DFT results

Compound	Case	Method	Remark	Energy change on passivation with the atomic chemical potential set by H₂ molecules and the Fermi level at the center of the 4H-SiC bandgap (negative if energy is released) [eV]
C dangling bond with three Si neighbors and an added H atom near the polar 4H-SiC/SiO₂ interface in model 4	0.9 Å from the SiO₂/4H-SiC(0001̄) C-face interface (interface 2), on the 4H-SiC side	HISS	one site in one model; a lower structure may be missing; the same calculation in HSE06 missed its lab check	-2.21